Computed values

Formula	Case	Functional	Si-C distance (bond to the leaving group) [Å]
intermediate in the aqueous cleavage of the Si-C bond of Si(OH)2F-CH3 (a cluster model of a low-k organosilicate) by OH⁻ with N(CH3)4⁺	3 further explicit waters, etchant at 1 mol/L, its parts already together, associative path; at this point: adduct	B3LYP-D4/C-PCM	1.880
intermediate, Si-C cleavage in Si(OH)3-CH3 by OH⁻ (aq), low-k OSG cluster model	2 further explicit waters, etchant at 1 mol/L, associative path; at this point: adduct	B3LYP-D4/C-PCM	1.887